Calculated properties

| Compound | Case | Method | Remark | Harmonic ΔG_ads at 200 °C, 10 Pa [eV] | Harmonic ΔG_ads at 300 °C, 10 Pa [eV] | Harmonic ΔG_ads at 400 °C, 10 Pa [eV] |
|---|---|---|---|---|---|---|
| MoH2Cp2 adsorbed on Mo(111) | - | optB88-vdW//rev-vdW-DF2 | the same calculation in rev-vdW-DF2 missed its lab check on binding energies; some starts fell apart, so it may be short-lived | -2.29 | -2.00 | -1.72 |
| AlH₂(CF3COCHCOCF3) adsorbate on the (111) facet of Cu | hfac: hexafluoroacetylacetonate | rev-vdW-DF2 | this method missed its lab check on binding energies; a bond is so stretched that an adsorbate may be little more than its pieces | -0.04 | 0.25 | 0.53 |